First-principles data

With r²SCAN, we obtain for interstitial helium (He(i)) diffusion in rhodium (Fm-3m, No. 225) (at the highest-energy saddle point for 3D diffusion, He coordinated by 4 Rh) a nearest He–Rh separation of 1.87 Å, a d(He–nearest ideal Rh site) of 1.65 Å and a He jump distance of 1.06 Å.